one-shot HSE06 on r2SCAN+rVV10 orbitals and geometries run on a free-standing (001) film of 10 cation layers cut from rutile (P42/mnm) TiO2, at -2% biaxial strain, bare (remark: not checked against measurements; these methods wrongly put other TiO2 phases below rutile) finished: energy relative to the bulk rutile (P42/mnm) phase without strain = 361.7 meV per cation, energy of the equally strained crystal that it was cut from relative to the bulk rutile (P42/mnm) phase without strain = 28.0 meV per cation